DFT results

* WNb4Ta3 (P4/mmm, tetragonal): r²SCAN Ta 5d partial density of states at the Fermi level per eV per Ta atom 1.06, Nb 4d partial density of states at the Fermi level per eV per Nb atom 1.00, W 5d partial density of states at the Fermi level per eV per W atom 0.72
* PdTeI (P4_2/mmc, tetragonal): r²SCAN+rVV10 real dielectric function ε_1(633 nm) 5.6, dielectric loss factor ε″ at 633 nm wavelength 15
* Zr3GeN2 (P63/mmc): r²SCAN elastic tensor component C11 313 GPa, elastic tensor component C12 117 GPa, elastic tensor component C13 143 GPa, elastic tensor component C33 304 GPa, elastic tensor component C44 122 GPa
* LaIrPtGa2 (P4/nmm): r²SCAN mean La Bader volume 20.8 Å3, mean Ir Bader volume 21.9 Å3, mean Pt Bader volume 25.7 Å3, mean Ga Bader volume 13.7 Å3
* Sc3SbSe2 (C2/c): r²SCAN mean Sc Bader volume 11.8 Å3, mean Sb Bader volume 36.3 Å3, mean Se Bader volume 30.2 Å3
* UMgKBr6 (P-31c, trigonal): r²SCAN+U mean K Bader volume 23.2 Å3, mean Mg Bader volume 6.1 Å3, mean U Bader volume 23.1 Å3, mean Br Bader volume 43.5 Å3
* HfTb2Tl2Se6 (C2/m, monoclinic): r²SCAN+rVV10 shifted to the HSE06 gap refractive index at 589 nm nearly parallel to a* 2.95, refractive index n_b at 589 nm 3.05, 589 nm refractive index for polarization 4° off the c-axis 3.06
* Pd5Ni2La4 (P2/m, monoclinic): r²SCAN volume-normalised absorption cross-section of a small spherical particle in water over 400–700 nm 15 μm²/μm³, volume-normalised absorption cross-section of a small spherical particle in water over 700–1350 nm 6.1 μm²/μm³